Simulation summary

β-TaNO in P21/c, Lu substituting for Ta, 25% Lu
functional: DFT (r2SCAN)
lattice constant a: 5.236 Å
lattice constant b: 4.837 Å
lattice constant c: 5.464 Å
mean distance from the doped site to its 7 nearest neighbours: 2.262 Å
change in volume per atom: 6.814 %

In2AlN3 in P3m1
functional: DFT (r2SCAN)
lattice constant a: 3.391 Å
lattice constant c: 16.69 Å

Hf3Se in Cmcm, Zr substituting for Hf (15-fold site), 1 in 18
functional: DFT (r2SCAN)
lattice constant a: 3.572 Å
lattice constant b: 10.24 Å
lattice constant c: 8.765 Å
mean distance from the doped site to its 15 nearest neighbours: 3.256 Å
change in volume per atom: 0.156 %

HfTe5 in Cmcm, Bi substituting for Hf, 1 out of 6
functional: r2SCAN+rVV10
lattice constant a: 4.027 Å
lattice constant b: 14.93 Å
lattice constant c: 13.74 Å
mean distance from the doped site to its 8 nearest neighbours: 3.175 Å
change in volume per atom: 2.640 %

MnGa3 in P42/mnm
functional: DFT (PBEsol)
lattice constant a: 6.151 Å
lattice constant c: 6.728 Å
density: 6.891 g/cm³
mean distance to the nearest neighbour: 2.395 Å
shortest distance between two atoms: 2.375 Å

VMoN2 in P-6m2
functional: DFT (r2SCAN)
lattice constant a: 2.808 Å
lattice constant c: 5.449 Å

Ta4W in I4/m
functional: DFT (r2SCAN)
lattice constant a: 7.350 Å
lattice constant c: 3.255 Å
density: 17.14 g/cm³
mean distance to the nearest neighbour: 2.782 Å
shortest distance between two atoms: 2.782 Å

Hg4Zn2Se3Te3 in P3m1
functional: DFT (r2SCAN)
lattice constant a: 4.391 Å
lattice constant c: 21.68 Å

ScPt2Si2 in P4/nmm, Sn substituting for Si (4-fold site), 1 out of 16
functional: DFT (r2SCAN)
lattice constant a: 3.917 Å
lattice constant c: 10.68 Å
mean distance from the doped site to its 4 nearest neighbours: 2.604 Å
change in volume per atom: 1.349 %

HfPtS2Se2 in P-3m1
functional: r2SCAN+rVV10
lattice constant a: 3.663 Å
lattice constant c: 11.56 Å

MgPd3Cu2 in P-3m1
functional: DFT (r2SCAN)
lattice constant a: 4.275 Å
lattice constant c: 5.246 Å
density: 9.412 g/cm³
mean distance to the nearest neighbour: 2.590 Å
shortest distance between two atoms: 2.575 Å

YAg2Si2 in I4/mmm, Ti substituting for Y, 1 out of 5
functional: DFT (r2SCAN)
lattice constant a: 4.084 Å
lattice constant c: 10.83 Å
mean distance from the doped site to its 16 nearest neighbours: 3.226 Å
change in volume per atom: -1.722 %